Calculated properties

PtC2O4 (P21/c) by evGW@r2SCAN -> calculated band gap 4.42 eV
ZrPb (I4_1/amd) by GGA-PBEsol -> density of states within about 0.2 eV of the Fermi level 0.699 states/eV per atom, mean Fermi velocity 3.746 10⁵ m/s
LaCoZn3 (Pm-3m) by mTASK -> net moment 0.26 μB/atom
VAl2Fe (Cccm) by PBEsol+DMFT -> largest lasting moment of a d shell in the paramagnet 1.115 μB, largest instantaneous moment of a d shell 2.059 μB, mass enhancement of the quasiparticles 2.103
TaNb2Ni2Al7 (Cm) by SevenNet-0 (machine-learned potential) -> volume 15.3 Å³/atom
Fe2InSi (P4/mmm), collinear AFM, moments changing sign from one (110) plane to the next by HSE -> net moment 0.00 μB/atom
MnAl2TiO6 (R3), +0.5% (0001) biaxial strain by GGA-PBEsol (remark: not the ground state) -> volume 9.5 Å³/atom
C10H12Sb2O4 (P-1) by HISS+SOC -> mean electron mass 1.54 m_e
Cs2InCl5 (P4/mmm), uniaxially strained by +1% along [100], zero transverse strain by HSE -> calculated smallest direct gap 4.417 eV, energy relative to the unstrained cell 0.199 meV/atom, uniaxial stress, positive in tension 0.165 GPa
AgW3 (Fm-3m) by AM05 -> density of states within about 0.2 eV of the Fermi level 1.178 states/eV per atom
CdSn5O6, nanosheet, under an in-plane biaxial strain of -0.8% by SevenNet-0 (machine-learned potential) -> energy relative to the unstrained cell 0.922 meV/atom, mean in-plane stress, positive in tension -0.482 N/m
Y2Mn2Ga2Si (C2/m) by PET-OMat-S (machine-learned potential) -> lowest optical phonon at the zone centre (negative if imaginary) 75.61 cm⁻¹